DFT results

crystal & space group & case & method & remark & CBM depth below vacuum [eV] \\
\hline
Ca$_2$MgS$_3$(010) & Immm, no. 71 & 13.8 Å slab & HISS & - & 1.6 \\
BaTiS$_4$(001) & C2/c, no. 15 & 8.3 Å slab & HISS & - & 3.3 \\
Cd$_4$S$_3$Te(010) & Cm, no. 8 & 10.6 Å slab & r2SCAN & - & 4.1 \\
GaAlSe$_3$ & - & sheet & LDA & - & 4.5 \\
NaLiTe & Pnma & (010) surface, 4.6 Å film & r2SCAN & - & 1.9 \\
Na$_3$GaI$_4$(100) & I4/mmm, no. 139 & 6.4 Å slab & WC & - & 2.2 \\
Pb$_3$O$_4$(100) & Pbam, no. 55 & 13.6 Å slab & HISS & - & 4.3 \\
GaAlN$_2$(010) & Cm, no. 8 & 7.9 Å slab & r2SCAN & - & 3.3 \\
CdZn$_2$O$_3$(110) & I4/mmm, no. 139 & 4.5 Å slab & r2SCAN & - & 4.2 \\
CaMg$_2$AsSb(11-20) & P3m1, no. 156 & 13.5 Å slab & r2SCAN+rVV10 & - & 3.0 \\
Cd5S3SeTe & Imm2 & (010) surface, 6.4 Å film & r2SCAN & - & 4.0 \\
GeS$_2$(010) & Fdd2, no. 43 & 9.4 Å slab & r2SCAN & - & 4.6 \\
K$_3$Cl$_2$I(11-20) & P-3m1, no. 164 & 9.2 Å slab & LDA & - & 2.1 \\
CdZn2S3 & Imm2 & (100) surface, 5.8 Å film & HSE06 & - & 3.4 \\
PdTl2F6 & Fm-3m & (110) surface, 9.0 Å film & r2SCAN & - & 5.6 \\
Rb2CdF2Cl2 & I4/mmm & (100) surface, 9.1 Å film & PBEsol & - & 2.4 \\
β-RbCrCl3 & C2/m & (110) surface, 12.0 Å film & r2SCAN & not the ground state & 2.7 \\
Al$_2$NP(11-20) & R3m, no. 160 & 5.2 Å slab & PBEsol & - & 4.4 \\
SnGe$_3$(110) & I-42d, no. 122 & H-passivated thin film, t = 10.4 Å & HSE06 & - & 3.5 \\
CaTlTeI & - & S substituting for I in a sheet, 1 in 9 & LDA & doubtful & 6.1 \\
CsNaHgTe$_2$(100) & I-4m2, no. 119 & 4.8 Å slab & HSE06 & - & 2.7 \\
Ba4AsBr5 & Immm & (100) surface, 9.7 Å film & vdW-DF3-opt1 & - & 2.4 \\
CaAl$_2$Te$_4$ & - & (100) film, ~12 Å thick, indexed on the ordered crystal's axes, outermost Te replaced by S & r2SCAN & - & 3.6 \\
Ag2CuPS4 & I-4 & (100) surface, 5.5 Å film & HSE03 & - & 3.4 \\